First-principles data

HISS gives NaRb5O2Te in P4/mmm, no. 123 a volume of 35.2 Å³ per atom.
r2SCAN+SOC predicts that TiCuAl4 intermetallic in Cmmm, no. 65 has a volume of 18.0 Å³ per atom.
HSE03 predicts that HfTi5CN5 in P3m1, no. 156 has a volume of 9.8 Å³ per atom.
SevenNet-l3i5 (machine-learned potential) gives strontium cobalt germanide (SrCo2Ge2) in I4/mmm, no. 139 a volume of 17.9 Å³ per atom.
MACE-MPA-0 (machine-learned potential) predicts that Ti2Ru3Ga intermetallic in P4/mmm, no. 123 has a volume of 14.3 Å³ per atom.
HSE06 gives Sr2Pd2Ag in C2/m a volume of 25.0 Å³ per atom.
PBEsol predicts that yttrium aluminum nitride (Y3AlN) in Pm-3m, no. 221 (+0.8% equibiaxial strain in (111)) has a volume of 21.3 Å³ per atom.
PET-MAD-S 1.6 (machine-learned potential) predicts that GaIn4PAs4 in R3m, no. 160 has a volume of 26.7 Å³ per atom.